With LDA, we obtain for InY2CaN (P4/mmm, #123) a V/N of 21.2 A^3/atom.